DFT results

In experiments on bulk TiS2 (C6 (CdI2 type), P-3m1), the optical gap is 0.7 eV (298 K, near-stoichiometric, slightly Ti-rich). HSE03 gives the titanium disulfide (110) surface [I-42d] (9.5 Å film) a calculated band gap Eg of 1.91 eV.

SevenNet-l3i5 (machine-learned potential) gives HfZrCo2Ni2Si4 [C2/m] a cell volume per atom of 13.6 Å3/atom.

BLYP gives Ti2NO [R-3m] an electronic DOS in a window of about ±0.2 eV centered on the Fermi energy of 0.411 states/eV per atom and a mean carrier speed at the Fermi energy of 5.225 10⁵ m/s.

DFT (PBEsol) gives WPO5 [P4/nmm] a ΔHf of -2.17 eV/atom.

r2SCAN+rVV10 predicts that S_Se in a sheet of Zr2HfSe6 (1 in 24) has an electron affinity of 5.13 eV.

DFT (PBE) gives neutral V_N (next to 1 Mo and 3 Ta) in Mo2WTaN4 [P3m1] (32-atom cell) an electronic DOS in a window of about ±0.4 eV centered on the Fermi energy of 0.602 states/eV per atom.

PBEsol+D3(BJ) predicts that the (11-20) surface of In5P3As2 [R3m] (4.2 Å film) has an electron affinity of 3.53 eV.

revTPSS gives a thin (110)-oriented layer of mercury telluride (about 12 Å thick) an ionization energy of 4.83 eV.

DFT (PBE) gives the InAu3 (100) surface [Pmmn] (4.8 Å film) an electron work function of 4.68 eV.

DFT-LDA gives the (110) surface of CdSe [Fm-3m] (6.0 Å film) an electron work function of 5.12 eV.

hybrid DFT (HSE06) gives CrAuO2 [C2/m] a calculated width of the largest electronic gap close to EF of 2.029 eV, a calculated energy gap between occupied and unoccupied states of 2.029 eV and a largest on-site spin moment of 2.393 μB.

rigid-ion Morse (force field) gives the (010) surface of Mg5ZnO6 [Cmmm] (12.7 Å film) an E_surf of 1.10 J m⁻².